DFT results

r2SCAN+rVV10 run on (110)-oriented silicon terminated with one hydrogen per topmost surface atom, Si2H6 adsorbed, lateral cell area: 1.25 nm² finished: shortest adsorbate–surface Si–H distance (Si of the adsorbate, H of the surface) = 3.03 Å
r2SCAN+rVV10 run on (2×1)-reconstructed Si0.5Ge0.5(100) with each dimer atom capped by one H, methylsilane adsorbed, lateral cell area: 1.22 nm² (remark: one random arrangement of the alloy) finished: shortest adsorbate–surface Si–H distance (Si of the adsorbate, H of the surface) = 2.98 Å